First-principles data

crystal & case & method & remark & fraction of the surface shadowed by the molecules' van der Waals spheres & maximum opening diameter [Å] & mean z$_{top}$ of the molecules above the surface [Å] \\
\hline
bare Mo(110) surface & inhibitor layer of trimethoxy(propyl)silane (bound by Si(nPr)(OMe)3 → SiC5H13O2* + CH2O* + ½ H2), surface cell area 1.54 nm², 0.7 molecules nm⁻² & r²SCAN+rVV10 & the first product reacted further & 0.39 & 6.5 & 5.0 \\
amorphous SiO$_{2}$ with 4.1 OH/nm² & inhibitor layer of 1,2-ethanedithiol (bound by ethanedithiol → C2H5S2* + H*, opening a bond of the surface), surface cell area 1.45 nm², 0.7 molecules nm⁻² & r²SCAN+rVV10 & one patch of a glass that a learned potential made; sensitive to the site; the slab has a lower form; this layer may not form & 0.24 & 7.5 & 3.0 \\
amorphous Al$_{2}$O$_{3}$ with 7.2 OH/nm² & inhibitor layer of (dimethylamino)dimethyl(octyl)silane (bound by SiMe2(nOct)(NMe2) + H* → SiC10H23* + C2H7N), surface cell area 1.11 nm², 0.9 molecules nm⁻² & r²SCAN+rVV10 & one patch of a glass that a learned potential made; the slab has a lower form & 0.63 & 4.0 & 3.6 \\